crystal	symmetry	theory	result
Cs1 Hg2 Se4 Tl1	I222, No. 23	r²SCAN+rVV10	electron density of states mass 0.35 m_e; effective density of conduction states at 300 K 5.2e+18 per cm³; distance to the next conduction band 1.61 eV; hole mass 2.0 m_e; hole density of states mass 3.8 m_e; effective density of valence states at 300 K 1.8e+20 per cm³
Ag1 Co1 O6 Se2	Pna21, No. 33	r²SCAN+U	electron density of states mass 0.99 m_e; effective density of conduction states at 300 K 2.5e+19 per cm³; distance to the next conduction band 0.25 eV; hole mass 3.9 m_e; hole density of states mass 4.2 m_e; effective density of valence states at 300 K 2.2e+20 per cm³
Cd1 Cl6 Cs1 Ru1	C2, No. 5	r²SCAN+rVV10	electron density of states mass 5.5 m_e; effective density of conduction states at 300 K 3.2e+20 per cm³; distance to the next conduction band of its spin 0.00 eV; distance to the conduction bottom of the other spin 1.38 eV; hole mass 14 m_e; hole density of states mass 8.9 m_e
ErCuS2	Pnma	r2SCAN	electron density of states mass 2.0 m_e; effective density of conduction states at 300 K 6.8e+19 per cm³; distance to the next conduction band 0.00 eV; hole mass 1.1 m_e; hole density of states mass 1.1 m_e; effective density of valence states at 300 K 3e+19 per cm³
Br6 K1 Pu1 V1	P-31c, No. 163	r²SCAN+U+rVV10	electron density of states mass 22 m_e; effective density of conduction states at 300 K 2.6e+21 per cm³; distance to the next conduction band of its spin 0.00 eV; distance to the conduction bottom of the other spin 1.66 eV; hole density of states mass 21 m_e; effective density of valence states at 300 K 2.4e+21 per cm³
As1 Br3 Tl1	C2/m, No. 12	r²SCAN+rVV10	electron density of states mass 1.5 m_e; effective density of conduction states at 300 K 4.8e+19 per cm³; distance to the next conduction band 0.09 eV; hole mass 1.2 m_e; hole density of states mass 2.0 m_e; effective density of valence states at 300 K 7.1e+19 per cm³
As1 Ba1	P-6m2, No. 187	r²SCAN+rVV10	electron density of states mass 0.33 m_e; effective density of conduction states at 300 K 4.8e+18 per cm³; distance to the next conduction band 2.21 eV; hole mass 1.0 m_e; hole density of states mass 3.2 m_e; effective density of valence states at 300 K 1.4e+20 per cm³
Cs2KUBr6	Fm-3m	r²SCAN+U	electron density of states mass 0.31 m_e; effective density of conduction states at 300 K 4.3e+18 per cm³; distance to the next conduction band of its spin 0.12 eV; distance to the conduction bottom of the other spin 0.04 eV; hole density of states mass 22 m_e; effective density of valence states at 300 K 2.5e+21 per cm³
BaAsSe2	C2	r²SCAN+rVV10	electron density of states mass 0.78 m_e; effective density of conduction states at 300 K 1.7e+19 per cm³; distance to the next conduction band 0.92 eV; hole mass 0.88 m_e; hole density of states mass 1.5 m_e; effective density of valence states at 300 K 4.8e+19 per cm³
Co1 H6 Na1 Th1	F-43m, No. 216	r2SCAN	electron density of states mass 0.73 m_e; effective density of conduction states at 300 K 1.6e+19 per cm³; distance to the next conduction band of its spin 0.50 eV; hole mass 2.5 m_e; hole density of states mass 4.3 m_e; effective density of valence states at 300 K 2.2e+20 per cm³
Ba3OSe2	C2/c	r²SCAN+rVV10	electron density of states mass 2.1 m_e; effective density of conduction states at 300 K 7.8e+19 per cm³; distance to the next conduction band 0.00 eV; hole mass 3.9 m_e; hole density of states mass 8.7 m_e; effective density of valence states at 300 K 6.4e+20 per cm³
C10H16ClNO4	P21/m, No. 11	r²SCAN+rVV10	electron density of states mass 6.3 m_e; effective density of conduction states at 300 K 4e+20 per cm³; distance to the next conduction band 0.00 eV; hole mass 2.9 m_e; hole density of states mass 8.7 m_e; effective density of valence states at 300 K 6.5e+20 per cm³
C15H14N4O	P-1	r²SCAN+rVV10	electron density of states mass 11 m_e; effective density of conduction states at 300 K 9e+20 per cm³; distance to the next conduction band 0.05 eV; hole mass 28 m_e; hole density of states mass 15 m_e; effective density of valence states at 300 K 1.5e+21 per cm³
Na2PdO2	Immm	r2SCAN	electron density of states mass 2.0 m_e; effective density of conduction states at 300 K 7.3e+19 per cm³; distance to the next conduction band 2.61 eV; hole mass 2.7 m_e; hole density of states mass 3.9 m_e; effective density of valence states at 300 K 1.9e+20 per cm³
Ag1 Br6 K2 La1	P21/c, No. 14	r²SCAN+rVV10	electron density of states mass 25 m_e; effective density of conduction states at 300 K 3.2e+21 per cm³; distance to the next conduction band 0.00 eV; hole mass 2.9 m_e; hole density of states mass 7.8 m_e; effective density of valence states at 300 K 5.4e+20 per cm³
ZnC2O4·2H2O	C2/c, No. 15	r²SCAN+rVV10	electron density of states mass 2.6 m_e; effective density of conduction states at 300 K 1e+20 per cm³; distance to the next conduction band 0.18 eV; hole mass 1.8 m_e; hole density of states mass 9.6 m_e; effective density of valence states at 300 K 7.5e+20 per cm³
Cs2 F10 O1 Sb2	P2/c, No. 13	r2SCAN	electron density of states mass 0.88 m_e; effective density of conduction states at 300 K 2.1e+19 per cm³; distance to the next conduction band 0.22 eV; hole density of states mass 22 m_e; effective density of valence states at 300 K 2.6e+21 per cm³; distance to the next valence band 0.00 eV
Cs3 Gd1 O8 P2	P21, No. 4	r2SCAN	electron density of states mass 18 m_e; effective density of conduction states at 300 K 2e+21 per cm³; distance to the next conduction band of its spin 0.00 eV; distance to the conduction bottom of the other spin 0.46 eV; hole density of states mass 13 m_e; effective density of valence states at 300 K 1.2e+21 per cm³
C6H4N6	P21/c, No. 14	r²SCAN+rVV10	electron density of states mass 6.3 m_e; effective density of conduction states at 300 K 4e+20 per cm³; distance to the next conduction band 0.00 eV; hole mass 4.6 m_e; hole density of states mass 4.7 m_e; effective density of valence states at 300 K 2.6e+20 per cm³
H3 Na1 S1 Se1	C2/m, No. 12	r²SCAN+rVV10	electron density of states mass 0.44 m_e; effective density of conduction states at 300 K 7.3e+18 per cm³; distance to the next conduction band 0.83 eV; hole mass 6.5 m_e; hole density of states mass 15 m_e; effective density of valence states at 300 K 1.4e+21 per cm³
Mn2 O5 P1	C2/c, No. 15	r²SCAN+U	electron density of states mass 6.0 m_e; effective density of conduction states at 300 K 3.7e+20 per cm³; distance to the next conduction band of its spin 0.19 eV; hole mass 13 m_e; hole density of states mass 12 m_e; effective density of valence states at 300 K 1.1e+21 per cm³
Co3B7O13Cl	R3c	r²SCAN+U	electron density of states mass 22 m_e; effective density of conduction states at 300 K 2.7e+21 per cm³; distance to the next conduction band of its spin 0.03 eV; hole mass 7.9 m_e; hole density of states mass 7.5 m_e; effective density of valence states at 300 K 5.2e+20 per cm³
C6H4Cu2N2S2	Ama2	r²SCAN+rVV10	electron density of states mass 1.8 m_e; effective density of conduction states at 300 K 6e+19 per cm³; distance to the next conduction band 0.03 eV; hole mass 1.2 m_e; hole density of states mass 2.0 m_e; effective density of valence states at 300 K 7.2e+19 per cm³
RuSbO4	I41md	r2SCAN	electron density of states mass 0.66 m_e; effective density of conduction states at 300 K 1.4e+19 per cm³; distance to the next conduction band of its spin 0.35 eV; hole mass 2.8 m_e; hole density of states mass 6.5 m_e; effective density of valence states at 300 K 4.2e+20 per cm³
At1 Cl5 Rb6	C2/m, No. 12	r²SCAN+rVV10	electron density of states mass 0.40 m_e; effective density of conduction states at 300 K 6.3e+18 per cm³; distance to the next conduction band 1.83 eV; hole mass 15 m_e; hole density of states mass 9.9 m_e; effective density of valence states at 300 K 7.8e+20 per cm³
K1 S3 Sb1 Zn1	P21/m, No. 11	r²SCAN+rVV10	electron density of states mass 2.0 m_e; effective density of conduction states at 300 K 6.8e+19 per cm³; distance to the next conduction band 0.39 eV; hole mass 1.9 m_e; hole density of states mass 6.9 m_e; effective density of valence states at 300 K 4.6e+20 per cm³
In7AlSb8	F-43m	r²SCAN+rVV10	electron density of states mass 0.026 m_e; effective density of conduction states at 300 K 1e+17 per cm³; distance to the next conduction band 0.43 eV; hole mass 0.34 m_e; hole density of states mass 1.2 m_e; effective density of valence states at 300 K 3.4e+19 per cm³
Al2 As2 Ga2 O9	Pbam, No. 55	r2SCAN	electron density of states mass 0.85 m_e; effective density of conduction states at 300 K 2e+19 per cm³; distance to the next conduction band 0.81 eV; hole mass 4.6 m_e; hole density of states mass 6.9 m_e; effective density of valence states at 300 K 4.5e+20 per cm³
Cl6 Mg1 Ru1	P-31m, No. 162	r²SCAN+rVV10	electron density of states mass 8.9 m_e; effective density of conduction states at 300 K 6.7e+20 per cm³; distance to the next conduction band of its spin 0.00 eV; hole mass 6.5 m_e; hole density of states mass 9.3 m_e; effective density of valence states at 300 K 7.1e+20 per cm³
C6H24F2N12O10P2	P1	r²SCAN+rVV10	electron density of states mass 10 m_e; effective density of conduction states at 300 K 8.1e+20 per cm³; distance to the next conduction band 0.17 eV; hole mass 14 m_e; hole density of states mass 13 m_e; effective density of valence states at 300 K 1.1e+21 per cm³
In2 Ni1 O6 Ti1	R3, No. 146	r²SCAN+U	electron density of states mass 0.43 m_e; effective density of conduction states at 300 K 7e+18 per cm³; distance to the next conduction band of its spin 0.24 eV; hole mass 4.6 m_e; hole density of states mass 7.5 m_e; effective density of valence states at 300 K 5.2e+20 per cm³
Rb2Cu3PdF12	R-3m	r2SCAN	electron density of states mass 7.9 m_e; effective density of conduction states at 300 K 5.6e+20 per cm³; distance to the next conduction band of its spin 0.01 eV; hole mass 14 m_e; hole density of states mass 16 m_e; effective density of valence states at 300 K 1.6e+21 per cm³